First-principles data

r2SCAN+rVV10 gives a free-standing (10-10) film of 6 cation layers cut from wurtzite (P63mc) GaN (2×1 cell, bare, doped with 1 Sc for Ga per 33 Å² cell, dopants in the outermost cation layer) (remark: not checked against measurements) a mean effective coordination number of Sc of 3.0, a mean bond length of Sc of 2.019 Å, a mean Bader charge of Sc of 1.86 e and a mean change in the bond vectors far from the dopants of 0.00 Å.